Calculated properties

Hf$_2$WTiC$_4$ in C2/m, neutral $\mathrm{V_{W}}$, 32-atom host supercell, chemical potentials taken from the elemental phases | DFT (r2SCAN) (remark: doubtful: it includes the strain energy of another functional's geometry) | formation energy 5.52 eV
TiS2 in I41/amd, neutral S vacancy, 24-atom cell, S-rich | DFT-PBE (remark: doubtful: it includes the strain energy of another functional's geometry) | formation energy 1.48 eV
indium(III) arsenide in P3m1, neutral $\mathrm{In_{i}}$, As-rich case, periodic cell with 36 atoms | PBEsol+D3 (remark: doubtful: it includes the strain energy of another functional's geometry) | formation energy 1.83 eV
ordered Sn$_{0.875}$Si$_{0.125}$ in P$\bar{4}$3m, neutral $\mathrm{V_{Si}}$, Sn-rich case, periodic cell with 32 atoms | DFT (LDA) | formation energy 0.98 eV